First-principles data

Task: estimate the r2SCAN result for aluminum-on-platinum-site plus platinum monovacancy pair in Al2Pt (space group Fm-3m) (remark: this method missed its lab check on diffusion in compounds; a lower path may exist).
Answer: migration energy 2.33 eV and diffusion activation energy Q, E_f + E_m, stoichiometric composition at 300 °C 5.50 eV